Simulation summary

Crystal, Symmetry, Case, Theory, Remark, Result
MgB4, Pnma, -, r²SCAN, -, S11 at 0 K 7.48 1/TPa; S22 at 0 K 2.02 1/TPa; S33 at 0 K 6.04 1/TPa; S12 at 0 K 0.13 1/TPa; S13 at 0 K -4.37 1/TPa; S23 at 0 K -0.33 1/TPa
ThCN, C2/m, -, r²SCAN, -, u_rms(N) along a at 298 K 0.078 Å; u_rms(N) along b at 298 K 0.081 Å; N c-axis RMS displacement at 298 K 0.082 Å
Cd3BeS4, P-43m, -, r²SCAN, -, formation enthalpy -0.86 eV/atom
trigonal TlPt₂Se₃, P3̄m1, at T = 300 K, r²SCAN, -, cubic-to-harmonic force ratio in percent at classical thermal displacements 17; percent of heat-carrying phonon scattering due to four-phonon processes 12; tunnelling contribution as a percentage of thermal conductivity 5
monoclinic AgP₃S₆, P2/c, n-type carriers, HSE06 + spin-orbit coupling, -, absolute Seebeck coefficient S(T = 300 K) at doping level N = 1e+18 cm⁻³ -599 uV/K; absolute Seebeck coefficient S(T = 300 K) at doping level N = 1e+19 cm⁻³ -402 uV/K; absolute Seebeck coefficient S(T = 300 K) at doping level N = 1e+20 cm⁻³ -210 uV/K; absolute Seebeck coefficient S(T = 300 K) at doping level N = 1e+21 cm⁻³ -63 uV/K
monoclinic Ag₃GeP₇, P2₁/m, at T = 300 K, r²SCAN, -, cubic-to-harmonic force ratio in percent at classical thermal displacements 18; percent of heat-carrying phonon scattering due to four-phonon processes 12; tunnelling contribution as a percentage of thermal conductivity 6
monoclinic Ca₂Ta₂O₇, C2/m, -, r²SCAN, without LO-TO splitting, highest-frequency Γ mode without LO–TO splitting 905 cm⁻¹
Ca4HoO(BO3)3, Cm, -, r²SCAN, -, wavenumber of the most intense infrared band 1259 cm⁻¹; maximum IR mode intensity 3155 km/mol; combined IR intensity of all vibrational modes 13260 km/mol; highest infrared-active longitudinal optical mode frequency 1367 cm⁻¹